Within hybrid DFT (HSE06), the point defect In(Ga) (next to 4 Sb) in Ga4Al2AsSb5 in P1 (1 out of 12) (remark: doubtful: it includes the strain energy of another functional's geometry) is found to have a substitutional energy of 0.19 eV.
Within DFT-PBEsol, the point defect Nb(Mo) in Hg2Mo2O7 in P2/c (1 out of 8) (remark: doubtful: this method may have relaxed the cell to another structure than the given one) is found to have a substitutional energy of -0.47 eV.
The point defect Sr(Y) in AlB2-type YB2 (1 out of 8) was studied in r2SCAN+rVV10 (remark: doubtful: it includes the strain energy of another functional's geometry), where its substitutional energy equals 3.02 eV.
The point defect Pb(As) (8-fold site) in ordered TaAs1.5P0.5 in C2/m (1 out of 18) was studied in DFT (r2SCAN), where its substitutional energy equals 2.39 eV.
Within DFT (r2SCAN), the point defect Ga(Zn) (6-fold site) in Cu2ZnO4 in R3m (1 out of 4) is found to have a substitutional energy of -2.16 eV.
Within DFT-PBEsol, Nb substituting for Ta in A15 Ta3Au in Pm-3n (1 in 24) is found to have a substitutional energy of -0.10 eV.
The point defect Ti(W) in WAl12 in Im-3 (1 out of 4) was studied in DFT (r2SCAN), where its substitutional energy equals 0.39 eV.
Within r2SCAN+SOC, the point defect Ta(Sc) in Sc2TiNbGe2 in P-4m2 (1 out of 8) is found to have a substitutional energy of 1.25 eV.
Within r2SCAN+rVV10+SOC, the point defect Zr(Nb) in Nb3Te4 in P63/m (1 out of 12) (remark: doubtful: it includes the strain energy of another functional's geometry) is found to have a substitutional energy of -1.06 eV.
Al substituting for Ga in GeGa2O4 in Ama2 (1 in 12) was studied in hybrid DFT (HSE06), where its substitutional energy equals -2.90 eV.
Li substituting for Nb in A15 Nb3Pt in Pm-3n (1 in 24) was studied in PET-OMat-S (machine-learned potential), where its substitutional energy equals 1.24 eV.
Si substituting for As in Sr2Cr3As2O2 in C2 (1 in 8) was studied in hybrid DFT (HSE06) (remark: doubtful: it includes the strain energy of another functional's geometry), where its substitutional energy equals 1.74 eV.